DFT results

| Formula | Case | Method | Work function Φ [eV] |
|---|---|---|---|
| Nb2MoWS8 | sheet, +0.5% biaxial strain in its plane | DFT-LDA | 6.14 |